Calculated properties

r²SCAN run on monoclinic N₄NbO₄Ta₃ (#8) (remark: doubtful) finished: harmonic average of the effective mass of holes over crystal directions = 1.203 mₑ
r²SCAN run on rhombohedral CaINZn (#160) (remark: doubtful) finished: harmonic average of the effective mass of holes over crystal directions = 0.448 mₑ
LDA run on tetragonal CaO₂Zn (#115) finished: harmonic average of the effective mass of holes over crystal directions = 1.882 mₑ
PBEsol run on trigonal C₈GeSi₇ (#156), +1.5% uniaxial strain along [0001] finished: harmonic average of the effective mass of holes over crystal directions = 0.592 mₑ
PBE+D3(BJ) run on hexagonal GaInS₂ (#187) finished: harmonic average of the effective mass of holes over crystal directions = 0.358 mₑ, G_VRH = 18.94 GPa, aggregate Young's modulus Y (VRH) = 47.48 GPa, c11 = 89.64 GPa, c12 = 26.90 GPa
r²SCAN run on tetragonal O₃PbSn (#99), on the lattice of PbTiO3 finished: harmonic average of the effective mass of holes over crystal directions = 0.675 mₑ
PBEsol run on LaLuAl2O6 (I-42m), -2% uniaxial strain along [110] finished: harmonic average of the effective mass of holes over crystal directions = 0.996 mₑ
PBEsol+U run on trigonal MgSe₂Zn (#156) finished: harmonic average of the effective mass of holes over crystal directions = 0.344 mₑ
PBE run on tetragonal AsBeLi (#129), +2% uniaxial strain along [100] finished: harmonic average of the effective mass of holes over crystal directions = 0.289 mₑ
r²SCAN run on NaLaHfSnO6 (I-4), +1.6% uniaxial strain along [110], other dimensions held (remark: doubtful) finished: harmonic average of the effective mass of holes over crystal directions = 1.827 mₑ
GLLB-SC run on tetragonal BiNaO₆Sn₂ (#99), at 4.5 GPa (remark: doubtful) finished: harmonic average of the effective mass of holes over crystal directions = 2.327 mₑ
PBE run on monoclinic GeN₂OSi (#4) (remark: doubtful) finished: harmonic average of the effective mass of holes over crystal directions = 7.468 mₑ
revPBE run on cubic BiKO₆Ti₂ (#225), at 2 GPa (remark: doubtful) finished: harmonic average of the effective mass of holes over crystal directions = 1.403 mₑ
PBE run on tetragonal AlNbO₄ (#115), at 2 GPa (remark: doubtful) finished: harmonic average of the effective mass of holes over crystal directions = 1.055 mₑ
rSCAN run on AlB3As4 (P-43m), -1.5% biaxial strain in the (001) plane finished: harmonic average of the effective mass of holes over crystal directions = 0.216 mₑ
optB88-vdW run on rhombohedral Ge₂Si₃ (#166) finished: harmonic average of the effective mass of holes over crystal directions = 0.146 mₑ
PBE+D3(BJ) run on NaH (Fm-3m), +2.4% uniaxial strain along [001], other dimensions held (remark: doubtful) finished: harmonic average of the effective mass of holes over crystal directions = 1.482 mₑ
PBE+D3(BJ) run on trigonal Cd₂SSe (#156), +2.25% biaxial strain in the (11-20) plane, other dimensions held finished: harmonic average of the effective mass of holes over crystal directions = 0.314 mₑ
PBEsol run on SnGe4SiN8 (Pm), -0.8% uniaxial strain along [100] (remark: doubtful) finished: harmonic average of the effective mass of holes over crystal directions = 6.356 mₑ
r²SCAN run on rhombohedral AsBrMg₂ (#160) (remark: doubtful) finished: harmonic average of the effective mass of holes over crystal directions = 0.358 mₑ
PBEsol run on alpha-quartz GeO₂ (remark: doubtful) finished: harmonic average of the effective mass of holes over crystal directions = 5.217 mₑ
LDA run on tetragonal C₃Si₂Sn (#119), +2.4% biaxial strain in the (001) plane, other dimensions held finished: harmonic average of the effective mass of holes over crystal directions = 0.459 mₑ, strain-induced change in total energy = 18.62 meV atom⁻¹, average in-plane stress (σxx + σyy)/2 (tensile > 0) = 10.21 GPa
PBEsol run on Mg2Cd4BeSe7 (R3m) finished: harmonic average of the effective mass of holes over crystal directions = 0.343 mₑ
r²SCAN run on Al3InN4 (Pm-3m), at 6 GPa (remark: doubtful) finished: harmonic average of the effective mass of holes over crystal directions = 0.413 mₑ
TPSS run on orthorhombic GeO₈Si₃ (#65) finished: harmonic average of the effective mass of holes over crystal directions = 1.254 mₑ
PBE+D3(BJ) run on trigonal HfS₆Sn₂ (#164), -3% biaxial strain in the (0001) plane, other dimensions held finished: harmonic average of the effective mass of holes over crystal directions = 0.376 mₑ, strain-induced change in total energy = 22.56 meV atom⁻¹, average in-plane stress (σxx + σyy)/2 (tensile > 0) = -5.681 GPa
PBEsol run on tetragonal O₃Y₂ (#114), +2.4% biaxial strain in the (110) plane, other dimensions held (remark: doubtful) finished: harmonic average of the effective mass of holes over crystal directions = 3.308 mₑ
LDA run on orthorhombic AsGa₂P (#35), -3% uniaxial strain along [100] finished: harmonic average of the effective mass of holes over crystal directions = 0.141 mₑ
r2SCAN+D3(BJ) run on Cs4CdAsP (R3m) finished: harmonic average of the effective mass of holes over crystal directions = 1.292 mₑ
r2SCAN+rVV10 run on monoclinic AlIn₂N₄Sc (#8), +1% uniaxial strain along [100] finished: harmonic average of the effective mass of holes over crystal directions = 1.466 mₑ, strain-induced change in total energy = 0.703 meV atom⁻¹, uniaxial stress (tension positive) = 1.748 GPa
PBEsol run on monoclinic Ag₅F₁₃Ti₂ (#12), +1% biaxial strain in the (001) plane (remark: doubtful) finished: harmonic average of the effective mass of holes over crystal directions = 4.463 mₑ
PBEsol run on monoclinic Ag₂NbO₆Ta (#5) finished: harmonic average of the effective mass of holes over crystal directions = 1.509 mₑ